DFT results

CuIn2Sn2 (space group C2/c), neutral Cu vacancy, 30-atom cell | rev-vdW-DF2 | density of states within about 0.4 eV of the Fermi energy 0.438 states/eV per atom